Calculated properties

| Compound | Space group | System | Theory | Result |
|---|---|---|---|---|
| MnRu2In3 | P4/mmm | keeping the MnCo2In3 lattice | PBEsol+DMFT | largest long-lived d-shell local moment in the paramagnetic state 2.942 μB; maximum instantaneous local moment of a d shell 3.226 μB |
| Mo2IrCo5 | Amm2 | - | mBEEF | formation energy per atom -0.04 eV atom⁻¹ |